{"compound": "t-HfO2", "system": "Y incorporated on the Hf sublattice (YHf), +0.75% biaxial strain in the (001) plane, 1/8 doping", "method": "PBE", "calculated widest DOS gap near the Fermi level E_F [eV]": 4.747, "calculated ε(lowest unoccupied) − ε(highest occupied) [eV]": 0.000, "lab value": "HfO2 (phase not stated): band gap = 5.6 eV (approximate, gate dielectric)"}
{"compound": "SnPbGe2", "space_group": "P3m1", "system": "(11-20) surface, 8.9 Å film", "method": "PBE+D3(BJ)", "calculated minimum direct band gap [eV]": 0.519}
{"compound": "Sc5GaN6", "space_group": "C2/m", "method": "PBEsol", "formation energy [eV atom⁻¹]": -1.74}
{"compound": "θ-Al2Cu", "space_group": "I4/mcm", "system": "neutral N interstitial defect (N_i), Al-rich environment, 24 atoms per supercell", "method": "PBEsol", "defect formation enthalpy ΔH_f [eV]": -1.23}
{"compound": "SnGeSeTe", "space_group": "Pmc21", "method": "rev-vdW-DF2", "hole effective mass (harmonic mean over directions) [m_0]": 0.304}
{"compound": "InGaSSe", "space_group": "P3m1", "system": "neutral Se vacancy (VSe) (next to 3 Ga), 32 atoms per supercell", "method": "PBE0", "calculated widest DOS gap near the Fermi level E_F [eV]": 1.171, "calculated ε(lowest unoccupied) − ε(highest occupied) [eV]": 1.171}
{"compound": "AlIn2GaP4", "space_group": "Pm", "method": "r2SCAN", "density ρ [g/cc]": 4.077, "average distance from each atom to its closest neighbor [angstrom]": 2.412, "a [angstrom]": 6.596, "lattice constant b [angstrom]": 3.998, "length of lattice vector c [angstrom]": 6.954, "interaxial angle β in the conventional cell [degrees]": 90.03}
{"compound": "In3Al2As2Sb3", "space_group": "Cm", "method": "PBE", "calculated ε(lowest unoccupied) − ε(highest occupied) [eV]": 0.000}
{"compound": "Ag2NiSn", "system": "(100) thin film, approximately 9 Å thick, indexed in the ordered unit cell, with Cu on the outermost Ni sites", "method": "PBE", "N(E) within ~0.2 eV of E_F [states/eV per atom]": 0.453}
{"compound": "PbGe", "space_group": "P3m1", "system": "Sb substituting for Pb (site 1 of 3), 1 in 12", "method": "PET-OMat-S (machine-learned potential)", "substitution energy E_sub [eV]": 0.40}
{"compound": "TaAs", "space_group": "I41md", "method": "r2SCAN+D3(BJ)", "bulk elastic modulus [GPa]": 194}
{"compound": "In2Ga3As5", "space_group": "Imm2", "system": "(100) surface, 4.2 Å film", "method": "PBE", "surface energy [J/m2]": 0.40}
{"compound": "B20 CoSi", "system": "Fe incorporated on the Co sublattice (FeCo), 1 out of 16", "method": "PBE", "a [angstrom]": 4.432, "⟨d⟩ from the doped site to its 13 NNs [angstrom]": 2.535, "relative change in volume per atom [%]": 0.118}
{"compound": "Pt5S2Se8", "space_group": "P-3m1", "method": "LDA", "N(E) within ~0.4 eV of E_F [states/eV per atom]": 0.267}
{"compound": "Mg4ZnO5", "space_group": "C2/m", "system": "F incorporated on the O sublattice (FO) (next to 4 Mg and 2 Zn), 1 out of 15", "method": "PBE+D4", "calculated widest DOS gap near the Fermi level E_F [eV]": 2.801, "calculated ε(lowest unoccupied) − ε(highest occupied) [eV]": 0.000}
{"compound": "PbGe3Se4", "space_group": "I4/mmm", "method": "LDA", "volume [A^3/atom]": 22.7}